First-principles data

| compound | symmetry | method | result | measured |
|---|---|---|---|---|
| Rh3Sn2Si | P1 | r2SCAN | ρ_calc 9.91 g/cc; E_hull (compound itself excluded from the hull) 115 meV/atom; E_coh 5.10 eV atom⁻¹; density of states at the Fermi level 0.18 per eV per atom | - |
| NaAlO2 | Pna21 | r2SCAN | ρ_calc 2.77 g/cc; E_hull (compound itself excluded from the hull) -107 meV/atom; E_coh 5.40 eV atom⁻¹ | density = 2.74 g/cm³ (β) |
| SrDyCuSe3 | Pnma | r2SCAN | ρ_calc 6.23 g/cc; E_hull (compound itself excluded from the hull) -41 meV/atom | - |
| GaNb48Si15 | P1, #1 | r2SCAN | ρ_calc 7.53 g/cc; E_hull (compound itself excluded from the hull) 17 meV/atom; E_coh 6.43 eV atom⁻¹; density of states at the Fermi level 0.60 per eV per atom | - |
| Al2S3 | R-3m | r2SCAN+D4 | ρ_calc 2.70 g/cc; E_hull (compound itself excluded from the hull) 77 meV/atom | Al2S3 (wurtzite): density = 2550 kg/m³ |
| TaTe5 | Cmcm, #63 | r2SCAN+rVV10 | ρ_calc 7.19 g/cc; E_hull (compound itself excluded from the hull) 67 meV/atom; E_coh 3.66 eV atom⁻¹; density of states at the Fermi level 0.47 per eV per atom | - |
| NbO6Ti2 | P-31m, #162 | r2SCAN | ρ_calc 4.93 g/cc; E_hull (compound itself excluded from the hull) 52 meV/atom; E_coh 6.73 eV atom⁻¹; density of states at the Fermi level 0.52 per eV per atom | - |
| TbVO4 | I41/a | r2SCAN | ρ_calc 6.37 g/cc; E_hull (compound itself excluded from the hull) 22 meV/atom | - |